Computed values

marcasite FeS₂, uniaxial strain ∥ [010]: +1.2% / optB88-vdW / hole effective mass (harmonic mean over directions): 0.823 m₀
Ir3 Ni2 (I4/mmm, no. 139) / r2SCAN / calculated bandgap: 0.00 eV
Ga1 Ge1 Mg4 Pt2 (P6̄m2, no. 187) / r2SCAN (remark: doubtful: two programs disagree under PBEsol) / index of refraction at 193 nm: 1.328
MgSiO3 post-perovskite (Cmcm) / SCAN+rVV10 / median energy of optical transitions: 14.41 eV
Pd2 S2 Se1 Te1 (P1, no. 1), 56% unlike-species pairs, P1 ordering / PBEsol / calculated bandgap: 0.30 eV
K1 La1 O6 Ru2 (P4/mmm, no. 123) / PBEsol / V/N: 11.9 A^3/atom
CuIn2PtO6 (R3) / PBEsol / V/N: 11.6 A^3/atom
O1 S1 Y1 (P1, no. 1), 64% unlike-species pairs, Cm ordering / RPA@r2SCAN (remark: doubtful: it includes the strain energy of another functional's geometry) / energy relative to the Cm ordering with 82% unlike pairs: 40.08 meV per atom
PbZn5Se6 (P3m1) / r2SCAN / conduction-band effective mass: 0.82 m₀
C6 Nb2 Si3 W1 (P3m1, no. 156), uniaxial strain ∥ [11̄00]: +1% / PET-OMAD-S (machine-learned potential) / V/N: 12.0 A^3/atom
C1 Se1 Ta2 Te1 (P3m1, no. 156) / rev-vdW-DF2 / minimum optical phonon frequency ω_min at the Γ point (imaginary modes negative): 87.31 1/cm
Mn1 P1 Rh1 (P6̄2m, no. 189) / HSE06 / V/N: 13.8 A^3/atom